zircon-type ScPO4 | r2SCAN | formation energy -3.2 eV/atom
Pt5In3 [#71] | r2SCAN | formation energy -0.5 eV/atom
ZrCuSiP(001) surface [#129] | r2SCAN | adsorption energy of whole NH3 in r2SCAN -0.66 eV
gallium-doped GeO2 with a dopant concentration of 10^15 cm⁻³, grown at 1300 °C with anion share 1 and a hydrogen partial pressure of 10^0 bar | Our DFT code (r²SCAN) (remark: hydrogen from H2 or its compound with the anion, whichever gives it the lower chemical potential) | Fermi level at 300 K 0.276 eV | acceptor level 0.112 eV | log10 of the compensating charge per cm³ 13.2 | log10 of the solubility per cm³ 20.78 | supersaturation -2.80 eV
Be-doped GaP (10^17.2 cm⁻³) grown at 800 °C with an anion share of 0.2 | VASP (PBEsol with hybrid band edges) | log10 of the holes per cm³ 17.17 | acceptor level 0.0392 eV | log10 of the compensating charge per cm³ 12.04 | supersaturation -0.784 eV
ZnIr2Se4 [#227], start: r²SCAN | GW (G₀W₀@r²SCAN) | calculated band gap 1.4 eV
BaSb2O6 [P-31m] | evGW0 from PBE | least direct gap by evGW0 5.85 eV
three-coordinated vacancy in the polar phase of HfO2 (Δμ(O) = −1.8 eV) | VASP (HSE06 single points, Freysoldt) | relaxation energy of the first electron 1.24 eV | optical depth of the first electron 3.72 eV | correlation energy U 0.486 eV | binding energy 0.000 eV
RbKAl2Ge2 [P4mm] | HSE06 with spin-orbit coupling | band gap by HSE06 with spin-orbit coupling 0.00 eV
YNbN2 [R-3m] | r2SCAN | calculated band gap 0.0 eV
RaBaPt2P2 [#164] | r2SCAN | volume 25 Å³/atom
scheelite-type CsTcO4 | PBEsol | volume 21 Å³/atom
K4Ca(CN2)3 [Im-3m] | HSE06 | volume 16 Å³/atom
Na2SeO4 [Fddd] | r2SCAN | density 3.26 g/cm³ | energy above competing phases -135 meV/atom | cohesive energy 3.78 eV/atom; vs observed: density 3.2 g/cm³
NdCuAl [#189] | r2SCAN | volume 20 Å³/atom
V3B5As [#164] | r2SCAN | volume 10 Å³/atom